First-principles data

crystal & space group & case & functional & remark & ω$_{max}$(Γ) [cm-1] \\
\hline
Ta2VSiC4 & P3m1 & - & PET-OMAD-S (machine-learned potential) & without LO-TO splitting & 721 \\
Hf2 O8 Ti1 Zr1 & P$\bar{4}$2m, no. 111 & (001) in-plane biaxial strain of +1%, no out-of-plane cell relaxation & PBEsol & without LO-TO splitting & 718 \\